Computed values

crystal, space group, case, method, remark, result
triclinic C10H18Br2N4S2Sn, P-1, -, HSE06+D3(BJ), doubtful: it includes the strain energy of another functional's geometry, formation energy per atom -0.21 eV per atom
trigonal Ni3In2, P-3m1, -, DFT-r2SCAN, -, density of states N(E) averaged over approximately E_F ± 0.2 eV 0.787 states/eV per atom; G_H 23.35 GPa; E_Hill 66.02 GPa; second-order elastic constant C11 172.9 GPa; second-order elastic constant C12 128.4 GPa; second-order elastic constant C13 88.36 GPa
hafnium(IV) sulfide (HfS2), -, two-dimensional (2D) nanosheet, DFT-r2SCAN, without LO-TO splitting, highest Γ-point phonon frequency 329 cm-1
tetragonal VCrIr6, P4/mmm, -, DFT (LDA), doubtful: it includes the strain energy of another functional's geometry, formation energy per atom -0.32 eV per atom
Mo3Pd, Pm-3n, -, SevenNet-0 (machine-learned potential), -, V/N 15.7 Å³/atom
orthorhombic Ti4PtNiAl6, Imm2, -0.5% isotropic strain within the (001) plane, DFT-r2SCAN, -, unit-cell parameter a 3.867 Å; lattice parameter b 3.887 Å; c-axis length 23.89 Å; D_calc 5.615 g/cm3; ⟨d_NN⟩ 2.718 Å; minimum first-shell coordination distance d_min of Ti 2.690 Å
tetragonal Ni5GaP, P4/mmm, -1% isotropic strain within the (100) plane, HSE03, -, calculated VBM–CBM gap 0.00 eV
trigonal Li2ThBi2, P-3m1, pressurized to 1 GPa, TM, -, V/N 26.8 Å³/atom